Computed values

crystal & space group & system & theory & field gradient Vzz at Mn [10²¹ V/m²] & asymmetry η of the gradient at Mn & quadrupole coupling of ⁵⁵Mn [MHz] & frequency of ⁵⁵Mn's highest NQR line [MHz] \\
\hline
intermetallic Sc$_{4}$MgMn & F$\bar{4}$3m, cubic & element: Mn & r²SCAN & 1.81 & 0.00 & 14.45 & 4.34 \\